* Sc6As5Se in C2/m: r²SCAN+rVV10 net moment 0.0 μB per atom
* UHfNb2C4 in #160, neutral vacancy on the C sublattice, C-rich regime: r2SCAN defect formation energy 0.1 eV
* (111) CrAu7 surface in #225: RPBE adsorption energy of H by RPBE 0.11 eV, adsorption energy of O by RPBE 0.52 eV, adsorption energy of H less that of O by RPBE -0.41 eV
* Y3VCo8 in R3m, neutral Y vacancy, Y-rich: r2SCAN defect formation energy 1.5 eV
* Mg2TeO5 in #15: r²SCAN+rVV10 net moment 0.0 μB per atom
* YNiGa3 in Pnma: r2SCAN volume 17 Å³ per atom
* NaAg15Al16Te8Se24 in #1: HSEsol net moment 0.0 μB per atom
* (010) Ti4ZnGa3 surface in #69, slab: large: RPBE adsorption energy of OH by RPBE -2.105 eV
* (210) La2Zr2O7 surface in #227: the study of adsorption in HSE06+D4 (starting from r²SCAN's structures) adsorption energy of F by HSE06+D4 -0.659 eV
* Gd2(CN2)NI in Cmmm, (201) surface: r2SCAN surface energy 0.6 J/m²
* Ba2CdSe3 in #62: DD-r²SCANH with spin-orbit coupling excess of the least direct gap over the band gap by DD-r2SCANH 0.00 eV
* (01-15) Y3N2 surface in #166: r²SCAN+D4 work function 2.6 eV
* NaCeFe4As4 in #123: r2SCAN largest atomic moment 2.79 μB, magnetisation 0.00 T, size of the spin polarisation at Fermi level 0.00 %, lead of parallel spins over the best other order -98 meV per magnetic atom
* ordered ZnSe0.5S0.5 in #115: derived from HSE06, and from the study of doping limits (r²SCAN, against HSE06's band edges) span between the two doping limits 3.25 eV
* NdZnGe in #194: r2SCAN energy of formation -0.8 eV per atom
* (102) Rh2CdSi surface in #123: r2SCAN work function 4.8 eV